Simulation summary

When Ru thermal ALD process CpRu(CO)2Et/CH3CH(CH3)OH on Ru(0001) (doses: 10 Pa for 2 s then 100 Pa for 10 s, with 5 s purges) is calculated with a mean-field microkinetic model on r2SCAN+rVV10//rev-vdW-DF2 (worse than guessing on published processes) (remark: this model missed its lab check; the model has no sink for the precursor's carbon, so any that stays limits growth; no growth of Ru, with solid C favoured; that may be false, as this functional puts deposition too far uphill), the net Ru loading per cycle at T = 100 °C is 0.00 atoms/nm², the net Ru loading per cycle at T = 200 °C is 0.00 atoms/nm², the net Ru loading per cycle at T = 300 °C is 0.00 atoms/nm² and the net Ru loading per cycle at T = 400 °C is 0.00 atoms/nm².